DFT results

C1 Cu1 Li1 O3 [#14], missing Cu atom by r2SCAN with HSE06 band edges (remark: further charges may be stable) => unpaired electrons (charge 0) 1, unpaired electrons (charge -1) 0.00
Bi14 Mo5 O36 [#5], H at an interstitial site by r2SCAN with HSE06 band edges (remark: further charges may be stable) => unpaired electrons (charge +1) 0.00, unpaired electrons (charge 0) 1, unpaired electrons (charge -1) 0.00
Al6 Ca4 O13 [#217], F-on-O substitution, site 2a: 0 0 0 by r2SCAN with HSE06 band edges (remark: further charges may be stable) => unpaired electrons (charge +1) 0.00, unpaired electrons (charge 0) 1
ferroelectric LiNbO3 [#161], Ce-on-Li substitution by r2SCAN with HSE06 band edges (remark: further charges may be stable) => unpaired electrons (charge +3) 0.00, unpaired electrons (charge +2) 1, unpaired electrons (charge +1) 2
Cu1 Rb2 Se4 Ta1 [#70], missing Cu atom by r2SCAN+rVV10 with HSE06 band edges (remark: further charges may be stable) => unpaired electrons (charge 0) 1, unpaired electrons (charge -1) 0.00
Al1 F6 Ga1 [#148], F self-interstitial by r2SCAN with HSE06 band edges => unpaired electrons (charge +1) 0.00, unpaired electrons (charge 0) 1, unpaired electrons (charge -1) 0.00
zinc-blende GeSi [F-43m], Ni on Ge's site by r2SCAN with HSE06 band edges (remark: further charges may be stable) => unpaired electrons (charge 0) 0.00, unpaired electrons (charge -1) 1, unpaired electrons (charge -2) 0.00
B1 Na3 P2 [#14], S-on-P substitution, 4e site (0.0, 0.72, 0.36) by r2SCAN with HSE06 band edges => unpaired electrons (charge +1) 0.00, unpaired electrons (charge 0) 1, unpaired electrons (charge -1) 0.00
Al2 As3 K3 [#11], Ge-on-As substitution, 2e site (0.31, 0.25, 0.47) by r2SCAN+rVV10 with HSE06 band edges => unpaired electrons (charge +1) 0.00, unpaired electrons (charge 0) 1, unpaired electrons (charge -1) 0.00
Hf1 Li1 Rb1 S3 [#63], Al-on-Hf substitution by r2SCAN with HSE06 band edges => unpaired electrons (charge +1) 0.00, unpaired electrons (charge 0) 1, unpaired electrons (charge -1) 0.00
N8 O6 P6 Sr3 [#147], S-on-N substitution, 6g site at (0.03, 0.33, 0.39) by r2SCAN with HSE06 band edges (remark: further charges may be stable) => unpaired electrons (charge +1) 0.00, unpaired electrons (charge -1) 0.00, unpaired electrons (charge -2) 1, unpaired electrons (charge -3) 0.00
BaGeSiS4 [P21/m], Fe on Ge's site by r2SCAN+rVV10 with HSE06 band edges => unpaired electrons (charge +1) 5, unpaired electrons (charge 0) 4, unpaired electrons (charge -1) 3, unpaired electrons (charge -2) 0.00, unpaired electrons (charge -3) 1
low-pressure Mg3BN3, N-on-B antisite by r2SCAN with HSE06 band edges => unpaired electrons (charge +2) 0.00, unpaired electrons (charge +1) 1, unpaired electrons (charge 0) 0.00, unpaired electrons (charge -1) 1
Ge1 Mg1 O6 Te1 [#163], Co-on-Mg substitution by r2SCAN with HSE06 band edges => unpaired electrons (charge +2) 5, unpaired electrons (charge +1) 4, unpaired electrons (charge 0) 3
S2 Sr1 [#140], H at an interstitial site by r2SCAN with HSE06 band edges => unpaired electrons (charge +1) 0.00, unpaired electrons (charge 0) 1, unpaired electrons (charge -1) 0.00
calcite-type ScBO3, Eu-on-Sc substitution by r2SCAN with HSE06 band edges => unpaired electrons (charge +1) 5, unpaired electrons (charge 0) 6, unpaired electrons (charge -1) 7
Ca1 O8 V2 Zr1 [#119], missing Ca atom by r2SCAN with HSE06 band edges (remark: further charges may be stable) => unpaired electrons (charge +4) 0.00, unpaired electrons (charge +3) 1, unpaired electrons (charge 0) 0.00, unpaired electrons (charge -2) 0.00
N4 Si1 Sn1 Zn2 [#31], missing Si atom by r2SCAN with HSE06 band edges => unpaired electrons (charge +2) 0.00, unpaired electrons (charge +1) 1, unpaired electrons (charge 0) 0.00, unpaired electrons (charge -1) 1
Al1 Ca3 N3 [#14], Al-on-N antisite, 4e site (0.34, 0.07, 0.68) by r2SCAN with HSE06 band edges => unpaired electrons (charge +4) 0.00, unpaired electrons (charge +3) 1, unpaired electrons (charge +1) 1, unpaired electrons (charge 0) 0.00, unpaired electrons (charge -1) 1, unpaired electrons (charge -2) 0.00
monoclinic La2Ti2O7, La self-interstitial by r2SCAN with HSE06 band edges (remark: further charges may be stable) => unpaired electrons (charge +3) 0.00, unpaired electrons (charge +2) 1
double perovskite Sr2YTaO6, Zr-on-Y substitution by r2SCAN with HSE06 band edges => unpaired electrons (charge +1) 0.00, unpaired electrons (charge 0) 1, unpaired electrons (charge -1) 2
Mg2TiO4 [P4122], N on O's site, site 8d at 0.26 0.48 0.98 by r2SCAN with HSE06 band edges (remark: further charges may be stable) => unpaired electrons (charge +3) 0.00, unpaired electrons (charge +2) 1, unpaired electrons (charge 0) 1, unpaired electrons (charge -1) 0.00
CaSc2O4 [Cmcm], O vacancy, site 4c at 0 0.45 0.25 by r2SCAN with HSE06 band edges (remark: further charges may be stable) => unpaired electrons (charge +2) 0.00, unpaired electrons (charge +1) 1, unpaired electrons (charge 0) 0.00
double perovskite Ba2YTaO6 [#225], La-on-Ba substitution by r2SCAN with HSE06 band edges (remark: further charges may be stable; The perfect crystal gains by a distortion that a defect or a carrier set off in another calculation, so it is probably unstable at 0 K, and these numbers are for the undistorted form) => unpaired electrons (charge +1) 0.00, unpaired electrons (charge 0) 1